DFT (r2SCAN) run on amorphous InGaZnO4 (cooled at 3 K/ps), O atom (neighbours Ga at 1.85 Å (which has 4 O), In at 2.06 Å (5 O), In at 2.26 Å (5 O); 3.21 Å from the defect) at an O vacancy (charge 0; the missing O was bonded to 3 In and 1 Zn; nearest metals Zn at 1.7 Å, In at 1.8 Å, In at 2.6 Å, In at 3.1 Å and In at 3.3 Å) (remark: not checked against measurements; a learned potential made the glass; with the core hole its sign may differ) finished: initial-state O 1s binding-energy shift (relative to its element's mean in the defect-free film) = -0.06 eV, initial-state O 1s binding-energy shift (relative to the same atom without the defect) = -0.26 eV